Au5Sn (R32) by MS-PBEl => theoretical bandgap energy 0.00 eV [experiment: band gap = 0 eV (a metal, no gap)]
W2B (I4/mcm) by HSE06 => theoretical bandgap energy 0.00 eV [experiment: band gap = 0 eV (a metal, no gap)]
Ca3ZnO4 (Amm2) by HSE06 => theoretical bandgap energy 3.82 eV
Bi2Sc6SbTe3 (C2/m), -3% biaxial strain parallel to (001) by HSE06 => theoretical bandgap energy 0.00 eV